Simulation summary

With DFT-r2SCAN, we obtain for interstitial C paired with Ti substituting for Cu in Cu (space group Fm-3m) (108-site supercell) (remark: not checked against measurements; only an order of magnitude, with no vibrational entropy) a log10 of the equilibrium association constant K = [XY]/([X][Y]) in dilute solution at 100 °C (pair and free-solute concentrations per host atom) of 12.1 and a log10 of the equilibrium association constant K = [XY]/([X][Y]) in dilute solution at 400 °C (pair and free-solute concentrations per host atom) of 7.1.

Calculations on Zr6CuBi2 (space group P-62m) (r2SCAN structure) with DFT-r2SCAN yield a ρ₀λ product along a (constant mean free path approximation) of 48.4 ×10⁻¹⁶ Ω m², a ρ₀λ product along c (constant mean free path approximation) of 8.85 ×10⁻¹⁶ Ω m² and a resistivity-mean free path product ρλ in the constant-λ approximation (from the orientationally averaged conductivity) of 19.4 ×10⁻¹⁶ Ω m².

Calculations on gaseous AlH(PH3) (name: hydrido(phosphine)aluminium) with ωB97M-V//ωB97X-D3(BJ) (remark: not checked against measurements) yield a vertical ionisation energy (VIE) of 7.42 eV, an adiabatic ionization energy of 7.04 eV, an EA_vert of 0.05 eV, an adiabatic electron affinity EA_ad of 0.14 eV and a VDE of the anion of 0.29 eV.

With CCSD(T)//PBE0-D3(BJ), we obtain for the gas-phase reaction BiH2(NEtMe) → BiH + HNEtMe (remark: not checked against measurements; spin-orbit coupling is treated only roughly) a heat of reaction at 298 K (ΔH, negative if exothermic) of -18.8 kJ mol⁻¹.

With r2SCAN ΔSCF, we obtain for an O atom (of a hydroxyl; neighbours In at 2.20 Å (which has 6 O), In at 2.21 Å (5 O), In at 2.36 Å (5 O); H at 0.989 Å; 0.99 Å from the defect) at interstitial H (charge -1; as a hydroxyl; nearest metals In at 2.2 Å, In at 2.4 Å, In at 2.5 Å, In at 3.0 Å and In at 3.4 Å) in amorphous In2O3 (remark: a learned potential made the glass; it may ionize in a larger cell; metals trap two of the electrons, and in HSE06 such forms are almost never as stable as charge +1; without the cell's charged background, about 0.2 eV higher per unit of positive charge) an O 1s binding energy relative to the average for oxygen in the defect-free film of 1.25 eV.

Calculations on the reaction Al* + 3 F* + DME(g) → Al vacancy + AlF3(DME)(g) (DME = 1,2-dimethoxyethane) at a top Al atom (originally bonded to 3 O and 3 F) on fluorinated α-Al2O3(0001), with 15.3 F per nm² (1.37 nm² cell) with ωB97M-V//r2SCAN+rVV10 (remark: not checked against measurements) yield an overall reaction energy, normalized per atom removed of 2.96 eV.

Calculations on TiCpCl adsorbed on Al-terminated Al3Ti(110) with rev-vdW-DF2 yield a minimum Ti-Ti bond length between adsorbate and surface of 2.80 Å, a minimum bond length from adsorbed-species titanium to surface aluminum of 2.87 Å, a minimum bond length from adsorbed-species chlorine to surface aluminum of 2.36 Å, a maximum Ti-C bond length within the adsorbate of 2.42 Å, a maximum C-C bond length within the adsorbate of 1.43 Å and a d(Ti–Cl) in the adsorbate of 2.44 Å.

With r2SCAN+rVV10, we obtain for NiAl (110) surface, bare before adsorption, with 1.1 × 10¹⁴ Cl atoms/cm² adsorbed (0.92 nm² cell) an initial mean Bader charge of surface Al later bonded to 1 added Cl of 1.51 e, a final-state mean Bader charge of surface aluminum bonded to 1 added Cl of 1.81 e, a d_bb(Al–Ni), mean over intact back bonds, before modification, surface Al bonded to 1 added Cl of 2.508 Å and a mean bond distance from surface Al carrying 1 added Cl to its back-bonded Ni neighbors, intact bonds, after modification of 2.513 Å.

Calculations on the reaction O-H* + Hf(MeCp)2Me(OMe) → O-Hf(MeCp)2(OMe)* + CH4 (Hf(MeCp)2Me(OMe) = methoxo(methyl)bis(methylcyclopentadienyl)hafnium) at a full inhibitor layer of acetic acid (bound by AcOH + OH* → C2H3O2* + H2O; 6.7 per nm²), less one molecule per cell, on amorphous HfO2 surface with an OH density of 6.7 nm⁻² (1.19 nm² cell, gas at 10 Pa) with transition-state theory on ωB97M-V//r2SCAN+rVV10 (remark: not checked against measurements; a lower path may exist; a spectator ligand has slipped on or left its metal; a surface atom is drawn up, over an unknown barrier; an unconfirmed saddle; one patch of a glass that a learned potential made; with estimated vibrations) yield a log k (base 10, k in s⁻¹) for the surface reaction from the adsorbed state at 250 °C of -7.2.

Calculations on the gas-phase reaction La(C5Me5)3 → La(C5Me5)2 + C5Me5 with PBE0-D3(BJ) (remark: not checked against measurements; the functionals disagree widely) yield a bond-breaking enthalpy at 298 K of 271.6 kJ mol⁻¹ and a ΔS of reaction at T = 298 K and p = 1 bar of 277 J/(mol K).

With DFT-r2SCAN, we obtain for an O atom (bonded to 4 In; 3.33 Å from the defect) at interstitial H (charge +1; as a hydroxyl; nearest metals In at 2.4 Å, Ga at 2.7 Å, In at 2.7 Å, In at 2.8 Å and In at 2.9 Å) in amorphous In-Ga-O with In:Ga = 3:1 (remark: such values missed their lab check; a learned potential made the glass; the sign means little, as η is near 1) a C_Q(¹⁷O) of 1.80 MHz and an asymmetry parameter η of the electric field gradient tensor of 0.91.

With transition-state theory on r2SCAN+rVV10, we obtain for the reaction As (second layer) + Si (top layer) → As (top layer) + Si (second layer) (direct exchange between the top two layers; the two bonded atoms swap places directly, with no adatom or vacancy to help) on clean Si(001)-2×1 (2.36 nm² cell) (remark: not checked against measurements; a bare dimer is flat rather than buckled in some state) a log10 k (k in s⁻¹) at 400 °C of 5.3, a log10 k (k in s⁻¹) at 600 °C of 7.1, a log10 k (k in s⁻¹) at 800 °C of 8.3 and a log10 k (k in s⁻¹) at 1000 °C of 9.1.